Simulation summary

compound, space group, case, theory, remark, result
Ta5WNb6, Immm, -, HSE06, -, calculated Eg 0.00 eV
tetragonal Au3 Co1 Ti4, P4/mmm, -, r2SCAN, doubtful, magnetic moment per atom 0.50 Bohr magnetons per atom
tetragonal Cd1 Mg1 Se2, P-4m2, -, PBEsol, -, mean atomic volume 27.2 Å³ per atom
tetragonal As1 Au2 P1 S8, P-4, -, MACE-MPA-0 (machine-learned potential), -, polycrystalline shear modulus in the Voigt-Reuss-Hill approximation 8.92 GPa; Young's modulus E in the Hill approximation 22.86 GPa; C11 48.51 GPa; C12 1.21 GPa; C13 12.32 GPa; C33 18.42 GPa
trigonal Re1 S2 Se4 Sn2, P3m1, -, HSE06, -, calculated Eg 0.00 eV
MnPtCoSn, F-43m, at 4 GPa, PBEsol, -, mean atomic volume 14.4 Å³ per atom
tetragonal Al2 Ga2 Yb1, I4/mmm, -, SevenNet-l3i5 (machine-learned potential), -, mean atomic volume 19.8 Å³ per atom
tetragonal Cu1 Ga1 Pd2, P4/mmm, -1.6% biaxial strain parallel to (001), PBEsol, -, N(E) within ~0.2 eV of EF 0.191 states/eV per atom; total energy per atom referenced to zero strain 4.160 meV/atom; avg. in-plane stress (+ = tension) -3.050 GPa
tetragonal C2 Ni1 Sc1, P4/nmm, -, rev-vdW-DF2, -, N(E) within ~0.2 eV of EF 0.426 states/eV per atom
NiS2, P63mc, -3.6% uniaxial strain along [11-20], r²SCAN+D3(BJ), -, ⟨ε⊥⟩ 1.228 %
triclinic Al5 Co1 Rh2 W2, P1, P1 ordering, PBEsol, -, ΔEf -0.46 eV/atom
monoclinic Co2 Ge1 Si1 Ta2, Pm, -, HISS, -, N(E) within ~0.2 eV of EF 0.414 states/eV per atom